Computed values

| compound | case | method | remark | adsorption energy, defined as E(adsorbate/surface) − E(surface) − E(free adsorbate) [eV] |
|---|---|---|---|---|
| PH$_{3}$ adsorbed on hydroxylated α-quartz SiO$_{2}$(0001) with 9.7 geminal OH groups per nm² | molecular adsorbate, areal density 0.70 nm⁻² | r²SCAN+rVV10 in VASP | this method missed its lab check | -0.25 |